Relaxed structures from a DFT study of an O vacancy near the interface of amorphous La2O3 on amorphous HfO2

They can include metastable forms and reference structures, such as a clean host or a free molecule. Learned potentials proposed many of the starting structures, and made any amorphous part.

A periodic cell (Hf40La36O133), relaxed in r2SCAN:
209
Lattice="11 0 0 0 11 0 0 0 24.8596" pbc="T T T"
La 1.88 9.234 0.002
O 4.449 6.163 0.322
Hf 9.576 7.111 0.292
O 8.24 2.232 0.369
La 1.169 4.819 0.389
O 0.485 7.447 0.821
O 0.62 10.859 0.829
La 7.633 10.605 0.932
La 4.426 1.951 1.094
O 8.792 8.527 1.407
O 0.295 2.98 1.496
La 7.401 4.382 1.487
O 5.862 8.569 1.589
O 9.408 5.602 1.65
O 2.788 8.642 1.983
O 5.995 0.564 2.306
O 4.505 3.682 2.582
La 4.049 6.014 2.83
La 0.692 0.744 2.926
O 1.564 5.566 2.858
O 3.181 0.857 3.079
O 6.401 5.861 3.086
La 4.479 9.777 3.148
La 0.842 7.824 3.221
O 9.313 0.16 3.309
La 7.723 7.759 3.372
La 10.536 4.18 3.52
O 8.036 3.483 3.569
La 7.463 1.24 4.077
O 9.801 7.709 4.39
O 0.982 9.93 4.406
O 0.959 2.515 4.482
La 3.438 2.726 4.538
O 6.568 9.487 4.586
O 3.879 8.05 4.757
O 4.113 5.006 5.045
La 6.491 4.563 5.179
O 5.703 2.3 5.598
La 9.793 9.98 5.64
O 10.231 4.401 5.755
O 7.367 6.635 5.755
O 8.498 0.869 6.2
La 2.396 10.311 6.199
La 5.753 8.216 6.377
O 0.814 7.63 6.499
O 2.776 1.655 6.63
La 2.782 6.376 6.587
La 9.662 6.474 6.571
La 0.411 2.584 6.833
O 0.447 10.727 7.149
La 6.684 1.094 7.527
O 1.777 4.396 7.562
O 3.52 8.681 7.607
O 9.179 8.732 7.572
O 6.159 9.82 7.948
O 4.432 5.509 7.993
La 3.755 3.238 8.219
La 0.467 8.646 8.624
O 9.935 6.177 8.952
O 0.734 2.292 9.23
O 4.513 1.119 9.466
La 4.362 9.721 9.497
O 7.594 0.519 9.624
La 7.956 9.106 9.556
La 7.974 5.166 9.809
O 6.524 7.213 9.775
O 1.932 7.014 9.913
O 2.123 10.164 9.903
La 0.715 4.858 9.966
La 9.794 1.136 10.178
La 4.318 6.224 10.164
O 10.176 9.641 10.307
O 3.024 3.873 10.428
O 9.584 3.614 10.599
La 2.201 1.301 10.723
La 6.186 1.878 11.225
O 6.027 4.274 11.167
O 4.018 8.466 11.592
La 1.476 8.742 11.744
O 8.408 1.31 12.12
O 0.183 1.394 12.213
O 8.227 5.605 12.167
O 3.932 1.587 12.333
O 7.687 9.614 12.282
O 10.904 7.142 12.37
O 1.047 4.704 12.481
O 4.421 5.793 12.554
La 9.615 3.386 12.9
La 3.148 3.795 12.937
Hf 6.45 5.119 12.992
La 8.739 7.733 13.024
O 2.097 10.715 13.168
O 7.18 3.24 13.402
Hf 4.309 7.651 13.399
Hf 8.088 0.05 13.572
O 6.062 0.74 13.607
O 6.333 7.195 13.681
O 2.29 7.522 13.66
Hf 0.798 6.195 13.874
Hf 3.935 0.336 13.988
Hf 0.457 0.613 14.09
O 9.892 9.913 14.095
O 4.476 9.417 14.447
O 9.643 1.545 14.54
O 1.396 2.304 14.646
O 5.274 4.346 14.581
O 10.647 4.585 14.763
O 7.873 5.762 14.935
O 4.186 1.994 15.039
Hf 6.289 2.401 14.995
O 2.426 5.051 14.952
O 10.3 7.26 15.01
O 4.539 7.051 15.521
O 7.684 8.973 15.456
O 7.545 0.766 15.657
Hf 6.647 7.139 15.797
O 2.753 10.854 15.887
Hf 1.162 3.72 16.018
Hf 9.745 8.965 16.029
O 8.109 3.304 16.088
O 0.013 0.013 16.169
Hf 4.17 4.903 16.186
Hf 9.41 5.425 16.183
Hf 3.999 9.101 16.433
O 5.166 0.048 16.469
Hf 9.314 1.46 16.64
O 5.475 2.981 16.904
O 2.953 3.434 16.909
O 0.424 5.702 16.904
O 8.684 7.187 17.054
Hf 6.87 10.281 17.058
Hf 3.78 1.521 17.176
O 10.694 2.926 17.179
O 2.267 8.378 17.184
O 5.956 5.566 17.277
O 5.804 8.471 17.267
O 8.871 10.459 17.428
Hf 1.466 10.342 17.522
O 3.362 6.067 17.67
O 10.871 8.919 17.713
Hf 7.132 3.652 17.875
O 1.848 1.378 18.023
O 8.775 4.885 18.08
O 7.93 1.804 18.21
Hf 1.438 6.652 18.308
O 3.516 10.336 18.252
O 1.426 4.524 19.008
Hf 4.852 6.258 19.005
O 6.258 10.367 18.996
O 4.598 1.706 19.149
O 10.145 1.046 19.174
Hf 0.579 2.638 19.177
Hf 8.887 6.542 19.194
O 8.462 8.525 19.205
Hf 9.868 10.009 19.312
O 0.955 10.28 19.535
O 6.856 6.516 19.709
O 10.852 6.992 19.652
O 7.024 3.415 19.871
O 4.43 4.566 19.866
Hf 4.473 10.814 19.952
O 2.709 6.666 20.108
O 4.78 7.978 20.076
Hf 6.683 8.661 20.152
O 9.939 3.319 20.302
Hf 8.443 1.857 20.351
O 1.722 2.618 20.843
Hf 5.242 2.851 20.807
Hf 2.416 4.694 20.834
O 8.465 10.752 20.767
O 10.338 9.146 21.238
O 3.159 9.677 21.167
O 9.065 5.896 21.274
O 5.743 9.982 21.417
O 0.631 5.244 21.492
Hf 1.224 9.974 21.455
O 6.704 1.685 21.647
O 4.121 1.083 21.663
Hf 3.599 7.668 21.841
O 7.556 7.981 21.807
Hf 10.803 7.057 21.928
O 3.701 3.516 22.062
Hf 10.105 4.068 22.255
O 6.081 4.271 22.263
O 9.097 2.21 22.405
Hf 7.322 5.959 22.436
O 1.527 8.152 22.417
Hf 8.554 9.605 22.532
O 2.961 5.873 22.607
O 1.075 0.459 22.681
O 5.35 6.718 22.676
Hf 2.452 2.05 22.851
Hf 4.984 10.733 23.13
O 0.652 3.165 23.341
O 8.367 4.418 23.36
O 9.703 8.136 23.363
Hf 7.253 2.59 23.474
Hf 4.48 4.798 23.612
O 10.579 5.78 23.648
O 4.093 8.843 23.656
O 6.688 9.459 23.847
O 9.039 10.8 23.951
O 3.336 0.598 24.119
O 6.045 1 24.219
O 7.4 6.641 24.402
La 10.444 1.511 24.546
O 3.059 3.457 24.46
Hf 5.681 7.781 24.633
O 5.844 3.637 24.696

A periodic cell (Hf40La36O133, charge +2), relaxed in HSE06:
209
Lattice="11 0 0 0 11 0 0 0 24.8596" pbc="T T T"
O 4.476 6.215 0.308
Hf 9.606 7.183 0.258
O 8.259 2.261 0.36
La 1.12 4.826 0.374
O 0.531 7.531 0.717
La 7.614 10.641 0.893
O 0.699 10.921 0.879
La 4.485 2.03 1.104
La 7.521 4.436 1.41
O 0.246 3.03 1.544
O 8.907 8.597 1.459
O 5.966 8.68 1.532
O 9.482 5.687 1.645
O 2.859 8.655 1.993
O 6.101 0.678 2.357
O 4.474 3.731 2.649
La 4.013 5.98 2.706
O 1.543 5.648 2.788
La 0.8 0.839 2.945
O 6.404 5.937 3.014
La 0.779 7.888 3.057
La 4.556 9.896 3.051
O 3.271 0.945 3.152
La 7.805 7.784 3.341
O 9.508 0.401 3.468
O 8.055 3.582 3.513
La 10.562 4.245 3.549
La 7.582 1.351 4.119
O 1.026 9.924 4.345
O 9.862 7.637 4.399
O 1.058 2.672 4.498
La 3.482 2.791 4.608
O 7.027 9.614 4.651
La 6.467 4.701 5.025
O 4.091 5.25 5.019
O 4.17 8.773 4.97
La 9.806 10.04 5.551
O 5.843 2.433 5.7
O 10.06 4.285 5.836
O 7.367 6.634 5.825
La 2.514 10.223 6.083
O 8.609 0.988 6.333
La 6.017 8.464 6.4
O 2.813 1.567 6.561
La 9.779 6.483 6.571
O 0.983 7.552 6.605
La 0.354 2.5 6.767
La 2.889 6.287 6.815
O 0.495 10.704 7.046
O 9.264 8.682 7.428
La 6.713 1.185 7.565
O 1.685 4.373 7.596
O 3.827 8.596 7.717
O 4.465 5.052 8.133
O 6.544 9.897 8.273
La 3.491 3.015 8.374
La 0.572 8.876 8.534
O 9.587 6.291 9.013
O 0.699 2.132 9.178
O 7.573 2.29 9.323
O 4.721 1.079 9.428
La 8.213 8.541 9.457
La 4.499 9.683 9.577
O 6.519 6.951 9.721
La 7.92 4.858 9.839
O 1.923 6.96 9.867
O 2.226 10.116 9.924
La 0.698 4.899 10.037
La 9.677 1.236 10.086
O 10.133 9.77 10.101
La 4.381 6.099 10.192
O 2.857 3.75 10.528
O 9.742 3.636 10.643
La 2.016 1.169 10.876
O 5.942 4.229 11.177
La 6.073 1.908 11.298
O 4.041 8.356 11.571
La 1.542 8.588 11.682
O 8.27 1.182 11.966
O 8.179 5.524 12.127
O 0.051 1.335 12.179
O 3.829 1.531 12.334
O 7.691 9.487 12.251
O 10.878 7.128 12.369
O 1.004 4.697 12.495
O 4.399 5.724 12.565
La 9.604 3.332 12.934
La 3.082 3.748 12.965
Hf 6.42 5.071 13.024
La 8.707 7.639 13.082
O 2.007 10.676 13.119
O 7.144 3.172 13.381
Hf 4.301 7.587 13.411
Hf 8.015 10.971 13.502
O 5.999 0.677 13.576
O 2.277 7.462 13.624
O 6.31 7.13 13.688
Hf 0.77 6.168 13.891
Hf 3.86 0.287 13.996
Hf 0.366 0.532 14.078
O 9.819 9.865 14.094
O 4.399 9.367 14.427
O 9.55 1.478 14.465
O 1.301 2.258 14.595
O 5.254 4.292 14.592
O 10.603 4.553 14.755
O 2.381 5.005 14.95
O 7.858 5.73 14.929
O 4.146 1.949 15.03
Hf 6.249 2.341 14.997
O 10.272 7.229 15.023
O 4.511 6.999 15.512
O 7.637 8.92 15.457
O 7.491 0.702 15.627
Hf 6.609 7.09 15.82
O 2.696 10.811 15.859
Hf 1.115 3.656 16.004
Hf 9.693 8.954 16.039
O 8.048 3.229 16.066
O 10.957 10.993 16.139
Hf 4.132 4.859 16.191
Hf 9.407 5.437 16.188
O 5.115 -0.001 16.439
Hf 3.946 9.068 16.428
Hf 9.245 1.434 16.603
O 5.441 2.934 16.902
O 2.909 3.389 16.885
O 0.408 5.647 16.896
Hf 6.821 10.236 17.037
O 8.655 7.174 17.056
Hf 3.75 1.485 17.179
O 10.654 2.872 17.171
O 2.226 8.351 17.198
O 5.752 8.432 17.248
O 5.926 5.525 17.279
O 8.82 10.446 17.418
Hf 1.426 10.326 17.517
O 3.35 6.029 17.671
O 10.824 8.938 17.706
Hf 7.108 3.614 17.864
O 1.808 1.358 18.009
O 8.731 4.872 18.056
O 7.935 1.789 18.21
O 3.478 10.337 18.222
Hf 1.428 6.589 18.32
O 1.41 4.502 19.022
Hf 4.833 6.233 19.014
O 6.214 10.327 18.973
O 10.122 1.032 19.245
O 4.566 1.683 19.153
Hf 0.55 2.614 19.191
Hf 8.86 6.52 19.198
O 8.444 8.5 19.213
Hf 9.839 9.996 19.312
O 0.924 10.275 19.523
O 10.833 6.968 19.64
O 6.837 6.505 19.719
O 6.989 3.37 19.861
O 4.409 4.545 19.88
Hf 4.438 10.792 19.938
O 2.703 6.644 20.1
O 4.771 7.95 20.081
Hf 6.668 8.655 20.16
O 9.916 3.318 20.309
Hf 8.427 1.845 20.359
Hf 5.218 2.833 20.81
Hf 2.408 4.678 20.843
O 8.418 10.735 20.765
O 1.699 2.613 20.863
O 3.122 9.654 21.112
O 10.329 9.154 21.224
O 9.058 5.891 21.278
Hf 1.207 9.982 21.445
O 5.698 9.974 21.402
O 0.626 5.238 21.509
O 4.088 1.069 21.661
O 6.669 1.675 21.683
Hf 3.59 7.683 21.83
O 7.552 7.99 21.814
Hf 10.806 7.057 21.913
O 3.694 3.507 22.086
Hf 10.095 4.068 22.258
O 6.079 4.272 22.275
O 9.072 2.22 22.41
Hf 7.324 5.974 22.441
O 1.522 8.17 22.413
Hf 8.553 9.62 22.528
O 2.976 5.88 22.59
O 1.111 0.433 22.728
O 5.36 6.734 22.692
Hf 2.444 2.051 22.875
Hf 5.011 10.788 23.118
O 9.698 8.141 23.326
O 0.634 3.154 23.37
O 8.361 4.437 23.381
Hf 7.248 2.619 23.471
Hf 4.476 4.821 23.606
O 10.568 5.793 23.647
O 4.115 8.894 23.635
O 6.712 9.514 23.819
O 9.082 10.785 23.968
O 3.385 0.645 24.158
O 6.06 1.032 24.26
O 7.431 6.689 24.41
O 3.059 3.501 24.497
La 10.444 1.51 24.578
Hf 5.704 7.822 24.606
O 5.854 3.683 24.731
La 1.947 9.317 24.85

A periodic cell (Hf40La36O133, charge +1, net moment 1 μB), relaxed in HSE06:
209
Lattice="11 0 0 0 11 0 0 0 24.8596" pbc="T T T"
La 1.918 9.274 0.017
O 4.448 6.185 0.314
Hf 9.595 7.153 0.282
O 8.249 2.235 0.361
La 1.13 4.795 0.394
O 0.499 7.511 0.791
La 7.59 10.601 0.895
O 0.673 10.902 0.861
La 4.446 1.966 1.095
La 7.511 4.391 1.43
O 8.815 8.555 1.429
O 0.254 2.998 1.524
O 5.894 8.62 1.556
O 9.461 5.646 1.652
O 2.806 8.652 1.996
O 6.035 0.612 2.321
O 4.349 3.689 2.577
La 4.021 5.954 2.765
O 1.528 5.613 2.86
La 0.745 0.768 2.953
O 6.398 5.844 3.03
O 3.227 0.851 3.148
La 4.518 9.791 3.136
La 0.807 7.854 3.157
La 7.741 7.743 3.347
O 9.424 0.243 3.433
O 8.055 3.505 3.528
La 10.571 4.195 3.556
La 7.528 1.274 4.07
O 9.801 7.711 4.404
O 0.981 9.919 4.402
O 1.018 2.575 4.493
La 3.471 2.718 4.575
O 6.638 9.465 4.554
O 3.9 8.307 4.886
O 4.131 5.089 5.014
La 6.493 4.599 5.084
O 5.766 2.34 5.585
La 9.809 9.986 5.626
O 10.156 4.33 5.806
O 7.363 6.606 5.768
O 8.479 0.864 6.238
La 2.428 10.228 6.161
La 5.79 8.258 6.351
O 0.848 7.559 6.543
O 2.796 1.61 6.628
La 2.818 6.354 6.635
La 9.685 6.471 6.563
La 0.452 2.553 6.821
O 0.473 10.654 7.132
La 6.677 1.103 7.524
O 1.783 4.367 7.539
O 9.187 8.704 7.571
O 3.556 8.624 7.671
O 6.165 9.877 7.925
O 4.433 5.385 8.046
La 3.679 3.192 8.287
La 0.463 8.663 8.613
O 9.914 6.123 8.933
O 0.752 2.271 9.229
O 4.535 1.123 9.506
La 7.956 9.137 9.512
La 4.354 9.725 9.496
O 7.617 0.641 9.587
O 6.555 7.225 9.748
La 7.971 5.197 9.833
O 1.922 6.984 9.921
O 2.131 10.155 9.929
La 0.696 4.841 9.967
La 9.81 1.12 10.209
La 4.313 6.224 10.157
O 10.142 9.664 10.247
O 2.987 3.868 10.452
O 9.546 3.585 10.573
La 2.179 1.265 10.781
O 6.056 4.243 11.135
La 6.184 1.859 11.287
O 4.027 8.439 11.566
La 1.506 8.692 11.729
O 8.4 1.298 12.125
O 8.216 5.626 12.138
O 0.166 1.39 12.215
O 7.701 9.608 12.275
O 3.913 1.608 12.35
O 10.886 7.169 12.382
O 1.011 4.705 12.463
O 4.442 5.777 12.519
La 9.607 3.361 12.894
La 3.124 3.811 12.925
Hf 6.45 5.11 12.981
La 8.727 7.739 13.047
O 2.082 10.72 13.143
O 7.179 3.239 13.392
Hf 4.316 7.636 13.389
Hf 8.086 0.038 13.581
O 6.052 0.745 13.59
O 2.297 7.481 13.618
O 6.33 7.181 13.674
Hf 0.779 6.187 13.862
Hf 3.915 0.337 13.997
Hf 0.448 0.6 14.104
O 9.873 9.905 14.109
O 4.439 9.406 14.425
O 9.634 1.535 14.532
O 1.385 2.296 14.628
O 5.263 4.336 14.562
O 10.628 4.58 14.75
O 2.41 5.035 14.932
O 7.869 5.764 14.93
Hf 6.283 2.404 14.997
O 10.292 7.254 15.017
O 4.187 1.984 15.052
O 4.53 7.037 15.499
O 7.673 8.962 15.452
O 7.529 0.751 15.647
Hf 6.63 7.129 15.796
O 2.73 10.849 15.873
Hf 1.147 3.709 16.004
Hf 9.731 8.968 16.045
O 8.081 3.273 16.081
O 0 0.01 16.168
Hf 4.158 4.893 16.174
Hf 9.42 5.46 16.173
Hf 3.974 9.1 16.422
O 5.145 0.029 16.45
Hf 9.294 1.459 16.641
O 5.465 2.986 16.9
O 2.937 3.428 16.892
O 0.426 5.682 16.897
Hf 6.85 10.268 17.043
O 8.683 7.202 17.056
Hf 3.774 1.519 17.175
O 10.693 2.909 17.177
O 2.252 8.378 17.192
O 5.782 8.466 17.238
O 5.942 5.562 17.267
O 8.849 10.456 17.425
Hf 1.456 10.347 17.532
O 3.363 6.057 17.663
O 10.857 8.943 17.722
Hf 7.13 3.651 17.869
O 1.845 1.379 18.025
O 8.761 4.897 18.055
O 7.929 1.811 18.214
O 3.506 10.345 18.234
Hf 1.442 6.62 18.316
O 1.424 4.52 19.017
Hf 4.845 6.248 19.005
O 6.241 10.341 18.981
O 4.598 1.699 19.148
O 10.132 1.051 19.18
Hf 0.571 2.634 19.182
Hf 8.882 6.538 19.197
O 8.463 8.519 19.222
Hf 9.858 10.013 19.316
O 0.94 10.297 19.542
O 10.85 6.978 19.649
O 6.851 6.521 19.694
O 7.012 3.409 19.865
O 4.424 4.562 19.874
Hf 4.463 10.808 19.942
O 2.71 6.657 20.101
O 4.78 7.958 20.083
Hf 6.678 8.655 20.154
O 9.935 3.315 20.313
Hf 8.438 1.86 20.352
Hf 5.237 2.849 20.805
Hf 2.418 4.689 20.841
O 8.461 10.757 20.772
O 1.712 2.626 20.858
O 3.147 9.666 21.139
O 10.341 9.151 21.237
O 9.063 5.894 21.282
O 5.726 9.982 21.403
O 0.632 5.237 21.509
Hf 1.223 9.977 21.457
O 4.11 1.077 21.657
O 6.694 1.69 21.654
Hf 3.597 7.673 21.837
O 7.553 7.984 21.81
Hf 10.811 7.052 21.926
O 3.704 3.509 22.072
Hf 10.104 4.065 22.265
O 6.086 4.266 22.285
O 9.082 2.218 22.412
O 1.529 8.16 22.419
Hf 7.328 5.967 22.453
Hf 8.56 9.607 22.527
O 2.979 5.872 22.59
O 1.094 0.447 22.704
O 5.359 6.72 22.69
Hf 2.447 2.053 22.86
Hf 4.991 10.753 23.117
O 9.696 8.125 23.343
O 0.634 3.151 23.37
O 8.368 4.426 23.383
Hf 7.248 2.603 23.47
Hf 4.477 4.799 23.618
O 4.099 8.863 23.644
O 10.585 5.783 23.659
O 6.689 9.479 23.831
O 9.059 10.775 23.968
O 3.362 0.621 24.133
O 6.051 1.01 24.225
O 7.411 6.658 24.415
O 3.051 3.47 24.469
La 10.441 1.494 24.564
Hf 5.682 7.79 24.62
O 5.849 3.653 24.731

A periodic cell (Hf40La36O133, charge +1, net moment 1 μB), relaxed in HSE06:
209
Lattice="11 0 0 0 11 0 0 0 24.8596" pbc="T T T"
La 1.964 9.259 0.054
O 4.433 6.184 0.301
Hf 9.627 7.164 0.295
O 8.258 2.207 0.361
La 1.128 4.78 0.416
O 0.523 7.526 0.797
La 7.579 10.575 0.881
O 0.721 10.894 0.891
La 4.459 1.95 1.106
La 7.567 4.392 1.397
O 8.83 8.558 1.433
O 0.273 2.99 1.533
O 5.9 8.628 1.544
O 9.518 5.635 1.635
O 2.865 8.614 2.031
O 6.058 0.599 2.327
O 4.255 3.692 2.533
La 4.018 5.956 2.752
O 1.533 5.636 2.904
La 0.819 0.763 2.992
O 6.409 5.817 2.987
O 3.292 0.821 3.225
La 0.822 7.879 3.191
La 4.575 9.766 3.199
La 7.754 7.74 3.372
O 9.524 0.256 3.501
O 8.101 3.503 3.497
La 10.596 4.189 3.585
La 7.589 1.268 4.056
O 9.812 7.765 4.42
O 1.101 9.916 4.421
O 1.059 2.595 4.511
O 6.661 9.402 4.521
La 3.512 2.748 4.588
La 6.532 4.622 5.032
O 4.153 5.071 4.995
O 3.927 8.245 5.004
O 5.845 2.397 5.529
La 9.905 9.999 5.641
O 10.136 4.328 5.826
O 7.363 6.624 5.763
O 8.442 0.792 6.222
La 2.66 10.347 6.178
O 0.764 7.464 6.536
La 5.797 8.282 6.467
La 2.786 6.4 6.556
La 9.655 6.482 6.59
O 2.806 1.808 6.707
La 0.5 2.582 6.863
O 5.118 10.424 7.133
O 0.608 10.697 7.121
La 6.604 1.104 7.443
O 9.162 8.742 7.607
O 1.728 4.433 7.683
O 3.139 8.559 7.805
O 4.436 5.51 8.042
La 3.714 3.306 8.356
La 0.665 8.759 8.527
O 9.685 6.025 8.95
O 5.969 8.062 9.094
O 0.559 2.236 9.284
La 4.384 9.867 9.377
O 7.483 0.179 9.49
O 4.519 1.275 9.571
La 8.117 8.934 9.651
La 7.9 4.909 9.754
La 0.611 4.844 9.969
O 1.799 6.989 10.013
O 2.151 10.21 9.986
La 4.088 6.509 10.05
La 9.713 1.012 10.204
O 10.286 9.657 10.315
O 2.843 3.872 10.457
O 9.39 3.53 10.617
La 2.105 1.3 10.797
O 5.974 4.12 11.128
La 6.096 1.79 11.312
O 3.963 8.506 11.563
La 1.381 8.765 11.744
O 7.885 5.946 11.812
O 8.337 1.239 12.11
O 0.085 1.321 12.229
O 7.713 9.565 12.314
O 3.86 1.629 12.379
O 4.42 5.838 12.384
O 10.8 7.129 12.388
O 0.933 4.663 12.456
La 9.66 3.236 12.944
La 3.111 3.867 12.854
Hf 6.378 5.137 12.885
La 8.682 7.703 13.141
O 2.047 10.723 13.175
O 7.209 3.31 13.384
Hf 4.248 7.667 13.353
Hf 8.059 0.012 13.613
O 6.033 0.762 13.601
O 2.239 7.473 13.587
O 6.242 7.186 13.689
Hf 0.734 6.175 13.847
Hf 3.881 0.353 14.016
O 9.869 9.88 14.144
Hf 0.426 0.549 14.153
O 4.397 9.415 14.419
O 9.582 1.482 14.546
O 5.214 4.364 14.502
O 1.305 2.291 14.615
O 10.586 4.572 14.747
O 2.376 5.027 14.905
O 7.888 5.826 14.855
Hf 6.28 2.454 14.974
O 10.301 7.244 15.05
O 4.177 1.996 15.065
O 7.644 8.96 15.448
O 4.46 7.042 15.49
O 7.485 0.774 15.669
Hf 6.563 7.12 15.774
O 2.683 10.859 15.875
Hf 1.116 3.706 15.994
O 8.06 3.309 16.08
Hf 4.119 4.891 16.142
Hf 9.707 8.943 16.082
O 10.973 0.017 16.205
Hf 9.386 5.452 16.171
O 5.097 0.011 16.443
Hf 3.933 9.092 16.413
Hf 9.268 1.447 16.687
O 5.445 3.015 16.877
O 2.906 3.426 16.875
O 0.393 5.658 16.902
Hf 6.812 10.263 17.028
O 8.668 7.197 17.061
Hf 3.76 1.526 17.173
O 10.671 2.905 17.173
O 5.92 5.569 17.225
O 2.218 8.374 17.201
O 5.743 8.457 17.216
O 8.809 10.437 17.43
O 3.337 6.038 17.649
Hf 1.437 10.35 17.559
O 10.837 8.946 17.752
Hf 7.1 3.661 17.874
O 1.841 1.383 18.034
O 8.739 4.892 18.06
O 7.881 1.816 18.213
O 3.482 10.335 18.239
Hf 1.422 6.598 18.315
O 1.414 4.506 19.016
Hf 4.819 6.244 18.988
O 6.225 10.32 18.972
O 10.094 1.059 19.105
O 4.602 1.694 19.139
Hf 0.565 2.629 19.18
Hf 8.87 6.529 19.205
O 8.46 8.511 19.237
Hf 9.837 10.019 19.327
O 0.913 10.335 19.568
O 6.829 6.517 19.653
O 10.842 6.958 19.653
O 7.009 3.418 19.873
O 4.423 4.553 19.86
Hf 4.452 10.801 19.938
O 2.702 6.642 20.09
O 4.764 7.943 20.081
Hf 6.663 8.635 20.147
O 9.935 3.295 20.323
Hf 8.426 1.866 20.352
Hf 5.235 2.844 20.804
Hf 2.415 4.678 20.84
O 8.469 10.77 20.781
O 1.704 2.617 20.86
O 3.136 9.656 21.133
O 10.335 9.137 21.239
O 9.053 5.875 21.287
O 5.72 9.97 21.393
O 0.627 5.217 21.509
Hf 1.215 9.967 21.474
O 6.689 1.682 21.649
O 4.106 1.067 21.651
Hf 3.594 7.663 21.839
O 7.544 7.966 21.8
Hf 10.811 7.036 21.929
O 3.705 3.501 22.065
Hf 10.106 4.049 22.284
O 6.092 4.254 22.294
O 9.073 2.21 22.414
O 1.526 8.145 22.425
Hf 7.332 5.957 22.478
Hf 8.555 9.591 22.525
O 2.984 5.859 22.578
O 1.096 0.437 22.721
O 5.363 6.708 22.692
Hf 2.448 2.046 22.865
Hf 4.992 10.746 23.11
O 9.678 8.096 23.334
O 0.628 3.133 23.385
O 8.374 4.414 23.413
Hf 7.251 2.587 23.474
Hf 4.477 4.784 23.623
O 4.104 8.855 23.634
O 10.598 5.774 23.663
O 6.692 9.466 23.817
O 9.078 10.746 23.968
O 3.374 0.613 24.134
O 6.058 0.996 24.22
O 7.409 6.649 24.431
O 3.052 3.452 24.458
La 10.457 1.463 24.593
Hf 5.68 7.778 24.623
O 5.853 3.642 24.741
